DFT results

TiAu4 (space group C2/m, no. 12), substitutional lithium on the gold site (Li_Au), 1 in 24 / DFT-PBEsol / energy of substitution -0.55 eV
BaO8Cl2 (space group Fddd, no. 70), substitutional fluorine on the oxygen site (F_O) (2-fold site), 1 in 32 / r2SCAN-L (remark: doubtful: it includes the strain energy of another functional's geometry) / energy of substitution -0.40 eV
YSc4In3N8 (space group Pm), P substituting for N (site 5 of 8), 1 in 16 / r2SCAN+D3(BJ)-ATM / energy of substitution 2.55 eV
MoO3-II (space group P21/m), Sn substituting for Mo, 1 in 8 / r2SCAN+rVV10 / energy of substitution 5.84 eV
TaCoCuAl (space group F-43m, no. 216), substitutional rhodium on the cobalt site (Rh_Co), 1 in 8 / DFT-PBEsol / energy of substitution -0.51 eV
MnCu2Ga (space group P4/mmm), Pb substituting for Ga, 1 in 8 / SevenNet-l3i5 (machine-learned potential) / energy of substitution 1.63 eV
CdClI, Br substituting for Cl in a sheet, 1 in 12 / PET-MAD-S 1.6 (machine-learned potential) / energy of substitution 0.31 eV
Sr2CuO2Br (space group R-3m, no. 166), substitutional iodine on the bromine site (I_Br), 1 in 4 / hybrid DFT (HSE06) (remark: doubtful: it includes the strain energy of another functional's geometry) / energy of substitution 0.83 eV